{"compound": "Y4Rh3Pd", "space_group": "P4/mmm, No. 123", "method": "HISS", "calculated band-gap energy [eV]": 0.00}
{"compound": "CdZn2STe2", "space_group": "I-4m2", "system": "+3% uniaxial strain along [001], other dimensions held", "method": "GLLB-SC", "calculated E_g^dir [eV]": 1.308}
{"compound": "VTaC2", "space_group": "R-3m, No. 166", "method": "hybrid DFT (HSE06)", "mean atomic volume [Å³ per atom]": 9.9}
{"compound": "ordered TiS0.25Te1.75", "space_group": "P3m1, No. 156", "system": "lattice fixed to that of Mo4STe7", "method": "BEEF-vdW", "average DOS within approximately ±0.4 eV of the Fermi level [states/eV per atom]": 0.820}